First-principles data

Crystal & Symmetry & Case & Theory & Magnetic moment per atom [μB/atom] & expt. \\
\hline
VSnTaS6 & Cm & - & HSE06+D3(BJ) & 0.22 & - \\
trigonal FeNb2O9Sr3 & #164 & - & r2SCAN+rVV10 & 0.27 & - \\
tetragonal FeGaNi2 & #123 & - & HSE06 hybrid DFT & 0.99 & FeGaNi2 (orthorhombic martensite): saturation moment per atom 0.792 μB (5 K) \\
cubic perovskite Cl3KMn & - & under biaxial strain of -1% in the (111) plane & HISS & 0.00 & - \\